Calculated properties

At the RPBE//rev-vdW-DF2 level, NO adsorbed on O-precovered Ir(111) with 9.7 O atoms per nm² (1.03 nm² surface supercell) (remark: the same calculation in rev-vdW-DF2 missed its lab check on clean surfaces; the layer rearranges into a higher form than its reference, and a lower one may exist; the search may have missed a lower arrangement of the layer) shows an adsorption energy (negative values indicate binding) of -0.91 eV and a change in adsorption energy relative to the clean surface (positive = weaker binding) of 0.64 eV.

At the r2SCAN level, an O atom (bonded to 4 In; 2.88 Å from the defect) at an O vacancy holding one H (charge +1; as H on metal; the missing O was bonded to 3 In and 1 Ga; nearest metals Ga at 1.7 Å, In at 2.3 Å, In at 2.6 Å, In at 2.7 Å and In at 3.3 Å) in amorphous In-Ga-Zn oxide (In:Ga:Zn = 3:1:1) (remark: such values missed their lab check; a learned potential made the glass) shows a C_Q(¹⁷O) of 3.47 MHz and an EFG tensor asymmetry of 0.78.

According to HSE06 ΔSCF on r2SCAN+rVV10 geometries, a C atom (in C6H17HfN2; bonded to 3 H and C; one of 2 alike) of the adsorbed product of the step O-Hf(NEtMe)3* + H2 → O-HfH(NEtMe)2* + HNEtMe (earlier: Hf(NEtMe)4 binds at O-H and loses NEtMe as HNEtMe) on α-cristobalite SiO2(101) with 4.9 single silanols per nm² (coverage 0.61 per nm²) (remark: not checked against measurements; the product may have lower forms) has a C 1s core-level shift vs. C bound to 3 H and another C in gas-phase TEMAH of -0.37 eV.

According to RPBE on r2SCAN geometries, Ru on Ta's site in amorphous Ru50Ta50 (mean over sites) (remark: not checked against measurements; a learned potential made the glass; only 1 site gave a value; sites were chosen for an easy hop of the host's atom) has a binding energy to a neighboring Ta vacancy (positive = attractive) of -0.03 eV.

According to r2SCAN on HSE06 geometries, the Si-C pair (SiHf–CO) in monoclinic HfO₂ (charge +3, spin 1/2, on the O site with 3 Hf at a mean 2.08 Å, about C1 symmetry, nucleus: Hf with 7 O at 2.04 to 2.42 Å, 3.2 Å from the atom with the most spin) has an integrated spin magnetization in the atom's Voronoi volume of 0.015 electrons.

According to r2SCAN+rVV10, anatase-type TiO₂ with Zr occupying 4 of the Ti sites in 8 formula units (one quasirandom arrangement, vanishing stress tensor, sp. gr. P21, ideal anatase crystal axes labeled so that a ≤ b) (remark: not checked against measurements; functionals disagree on how polar it is; the cell is polar, so this may be a frozen ferroelectric's response; includes local shifts around the defects) has a formal-charge ionic polarization of 3.3 μC/cm².

According to r2SCAN, interstitial O in amorphous InGaZnO4 (cooled at 270 K/ps) (at a site where it rests at charge 0 as a peroxide ion, with O bonded to Ga at 2.10 Å, In at 2.19 Å, Ga at 2.28 Å, and O bonded to In at 2.22 Å, In at 2.24 Å) (remark: a learned potential made the glass; not checked against measurements, and a related check on crystals missed; a single hole may be bound too weakly; one site in one model; includes a lasting rearrangement of the glass) has a (-/0) thermodynamic transition level below the conduction band edge of 1.11 eV, a (2-/-) thermodynamic transition level below the conduction band edge of 0.96 eV, a (-/0) thermodynamic transition level above the valence band edge of 0.37 eV and a (2-/-) thermodynamic transition level above the valence band edge of 0.52 eV.

According to LAK, orthorhombic AuTlSb (No. 33) (crystal structure from r2SCAN, cell edges c, a, b in order of increasing length) (remark: without dispersion, so weakly bound layers or chains may lie too far apart) has a ballistic conductance per unit area across the (001) plane of 0.0837 ×10¹⁵ S/m², a ballistic conductance per unit area across the (100) plane of 0.0747 ×10¹⁵ S/m², a ballistic conductance per unit area across the (010) plane of 0.124 ×10¹⁵ S/m², a ballistic conductance per unit area across the (110) plane of 0.0882 ×10¹⁵ S/m², a ballistic conductance per unit area across the (101) plane of 0.0850 ×10¹⁵ S/m² and a ballistic conductance per unit area across the (011) plane of 0.0960 ×10¹⁵ S/m².

At the HSE06 level, Cl replacing N (ClN) in GaN (Δμi = 0 for all elements, relative to the elemental phases) (remark: not checked against measurements) shows a ΔHf (EF = E_VBM + Eg/2) of 1.39 eV, a favored charge state for the Fermi level at the gap center of 2 e and a formation energy at the VBM for charge state +2 of -1.83 eV.

At the HSE06 level, F_O defect in a free-standing SnO monolayer (remark: such sites, shapes and spins missed their lab check) shows a N_↑ − N_↓ (q = -1) of 0.0 μ_B, a shortest F–Sn interatomic distance at charge -1 of 2.18 Å, a q_Bader(F), charge state -1 of -0.84 e, a N_↑ − N_↓ (q = -2) of 1 μ_B, a shortest F–Sn interatomic distance at charge -2 of 2.19 Å and a q_Bader(F), charge state -2 of -0.84 e.

According to RPBE//rev-vdW-DF2, the reaction CH3C(CH)OH* → CH3C(CH)O* + H* on Al-terminated RuAl(100) (remark: not checked against measurements) has an energy change of the surface reaction, each species adsorbed on its own of -0.98 eV.

According to r2SCAN, wurtzite Al₀.₇₅Sc₀.₂₅N containing 2.08 at.% gadolinium relative to total cations (stress-free, Al₃₅Sc₁₂GdN₄₈ SQS supercell, one configuration) has an ε⊥(0) relative to c at fixed strain of 9.29 and an ε∥(0) for E ∥ c at fixed strain of 12.23.

At the ωB97X-D3(BJ) level, gaseous GaH⁺ (doublet, cation of: gallium monohydride) shows a ZPE correction of 0.089 eV and a harmonic wave number ν̃_harm of 1441 1/cm.

At the r2SCAN ΔSCF on r2SCAN+rVV10 geometries level, a surface Ta atom (bonded to 5 N, and to F of the adsorbate; 0.7 Å below the adsorbate-free surface's top heavy atom; one of 4 alike) beside reacted octafluorocyclobutane (split into C4F6 (on Ta) and 2 × F (on Ta)) on bare cubic TaN(100), distorted (coverage 0.65 per nm²) (remark: its lab check passed, but had no case like this; the thin slab distorts; the surface is metastable, as it has a lower form; the slab is probably too thin, so it may be 0.4 eV off; other products may be lower) shows a Ta 4f7/2 chemical shift referenced to the substrate's own Ta 4f7/2 line of 0.07 eV, an initial-state contribution to the substrate-referenced tantalum 4f7/2 binding-energy shift of -0.05 eV and a Ta 4f7/2 core-level shift from the substrate line (final-state part only) of 0.12 eV.

According to HSE06, a B interstitial (Bᵢ) in 3C-SiC (in the q = +1 charge state) (remark: from a small supercell, whose images affect the defect strongly) has a B–C distance to the 3 nearest C neighbors of 1.69 Å, a stretching force constant between boron and each of its 3 nearest carbon atoms of 6.8 eV/Å², a B–Si distance to the 3 nearest Si neighbors of 1.98 Å and a stretching force constant between boron and each of its 3 nearest silicon atoms of 10.4 eV/Å².

According to ωB97M-V without VV10//ωB97X-D3(BJ), gaseous SeH(SiH3) (name: hydrido(silyl)selenium) has a permanent electric dipole moment of 0.81 D.